First-principles data

With OFR2, we obtain for InGa4P2As3 (Imm2, orthorhombic) a hole eff. mass (directional harmonic avg.) of 0.333 m_0. With TASK, we obtain for SrZnS2O8 (P-3, trigonal) (remark: doubtful) a hole eff. mass (directional harmonic avg.) of 2.055 m_0. With HSE06, we obtain for GeHfO3 (Pm-3m, cubic) (at 9 gigapascals) (remark: doubtful) a hole eff. mass (directional harmonic avg.) of 1.472 m_0. With PBEsol, we obtain for Ge3Si7 (Cm) (on the lattice of Sn3Si7) a hole eff. mass (directional harmonic avg.) of 0.113 m_0. Calculations on BiSbO4 (Cmc21) with rSCAN yield a hole eff. mass (directional harmonic avg.) of 1.767 m_0. With r²SCAN, we obtain for CH2ClI (Pna21) (-0.5% biaxial strain in the (001) plane) a hole eff. mass (directional harmonic avg.) of 2.653 m_0. Calculations on Ca5N2SeS (Cm) with PBEsol (remark: doubtful) yield a hole eff. mass (directional harmonic avg.) of 0.654 m_0. With MS2, we obtain for La2YAlO6 (R-3, rhombohedral) a hole eff. mass (directional harmonic avg.) of 1.473 m_0. With r²SCAN, we obtain for Nb2O5 (C2/m, monoclinic) (+1.12% [100]/[010] shear strain) a hole eff. mass (directional harmonic avg.) of 1.208 m_0, a strain energy Es of 0.232 meV/atom and a shearing stress of 0.417 GPa. Calculations on C2H6N4Se2 (P2_1/c, monoclinic) (at 4.5 gigapascals) with r²SCAN+D3(BJ)-ATM (remark: doubtful) yield a hole eff. mass (directional harmonic avg.) of 1.460 m_0. With r²SCAN, we obtain for InAlSb2 (P3m1) a hole eff. mass (directional harmonic avg.) of 0.141 m_0. Calculations on C5H10CdN4O4S2 (P2_12_12_1, orthorhombic) with r²SCAN+D3(BJ) (remark: doubtful) yield a hole eff. mass (directional harmonic avg.) of 5.785 m_0. With r²SCAN+rVV10, we obtain for C2H8N6NiS2 (P21/c) (at 4 GPa) (remark: doubtful) a hole eff. mass (directional harmonic avg.) of 3.991 m_0. With r²SCAN+D3(BJ), we obtain for Br (Cmce, orthorhombic) (at 4 gigapascals) (remark: doubtful) a hole eff. mass (directional harmonic avg.) of 0.354 m_0. Calculations on C2H2N4O12 (P2_1/c, monoclinic) (under biaxial strain of -1.2% in the (010) plane) with rVV10 yield a hole eff. mass (directional harmonic avg.) of 3.342 m_0, a strain energy Es of 0.254 meV/atom and an avg. in-plane stress (+ = tension) of -0.293 GPa. With PBEsol, we obtain for BiPTe2S4 (P1, triclinic) (remark: doubtful) a hole eff. mass (directional harmonic avg.) of 0.896 m_0. With r²SCAN, we obtain for NaSbO3 (Cmcm) (remark: doubtful) a hole eff. mass (directional harmonic avg.) of 1.429 m_0. With r²SCAN+D4+SOC, we obtain for C18H12As4 (P-1, triclinic) (remark: doubtful: the cells may differ in a second way, such as a distortion that only some of them made, so their differences needn't come from the stated change) a hole eff. mass (directional harmonic avg.) of 0.781 m_0. Calculations on GaAlAs2 (R3m) with revTPSS yield a hole eff. mass (directional harmonic avg.) of 0.171 m_0. With LDA, we obtain for Na2FeC5N6H4O3 (Pnnm, orthorhombic) (under biaxial strain of -2% in the (001) plane) (remark: doubtful) a hole eff. mass (directional harmonic avg.) of 5.221 m_0. Calculations on Mg2ZnCdSeTe3 (Pm, monoclinic) with rSCAN yield a hole eff. mass (directional harmonic avg.) of 0.431 m_0. With PBEsol, we obtain for HgZn3SSe3 (Cm, monoclinic) (under biaxial strain of +1.2% in the (001) plane) a hole eff. mass (directional harmonic avg.) of 0.164 m_0, a strain energy Es of 1.660 meV/atom and an avg. in-plane stress (+ = tension) of 1.010 GPa. Calculations on KNa2VO4 (I-42m) with r²SCAN (remark: doubtful) yield a hole eff. mass (directional harmonic avg.) of 3.686 m_0. Calculations on Ba4Ge3O10 (I4/mmm, tetragonal) with PBEsol (remark: doubtful) yield a hole eff. mass (directional harmonic avg.) of 1.331 m_0. With TASK, we obtain for BaCuPTe4 (I-4, tetragonal) a hole eff. mass (directional harmonic avg.) of 0.436 m_0. Calculations on CaNa2I4 (C2/m, monoclinic) with WC (remark: doubtful) yield a hole eff. mass (directional harmonic avg.) of 0.952 m_0. Calculations on Si2CN4 (Aea2) (-1.5% biaxial strain in the (010) plane) with GFN1-xTB (tight binding) (remark: doubtful) yield a hole eff. mass (directional harmonic avg.) of 2.953 m_0. Calculations on Sn4H8N2S2 (C2/c, monoclinic) (under biaxial strain of -1% in the (001) plane) with r²SCAN yield a hole eff. mass (directional harmonic avg.) of 2.329 m_0. With LDA, we obtain for CdI2-type SiS2 (P-3m1, trigonal) (at 4 gigapascals) a hole eff. mass (directional harmonic avg.) of 0.475 m_0. With optB88-vdW, we obtain for BaSe2Mo2O11 (Cmc2_1, orthorhombic) (under biaxial strain of +2.25% in the (010) plane) (remark: doubtful) a hole eff. mass (directional harmonic avg.) of 5.801 m_0. Calculations on ScGe3O6H3 (R3m, rhombohedral) with LDA (remark: doubtful) yield a hole eff. mass (directional harmonic avg.) of 3.917 m_0. Calculations on Ba3SnO4 (Amm2, orthorhombic) with LDA yield a hole eff. mass (directional harmonic avg.) of 0.679 m_0.